Simulation summary

BaBe2(BO3)2 (space group Fddd, #70) by the Bethe-Salpeter equation (on r2SCAN's bands) → binding energy of the lowest singlet exciton by the Bethe-Salpeter equation 1.304 eV, separation of the lowest singlet from the first that isn't dark 196 meV, height of the lowest singlet exciton above the lowest triplet 191.4 meV
CdV2O6 (space group Pm) by r2SCAN+rVV10 → formation energy -2.27 eV/atom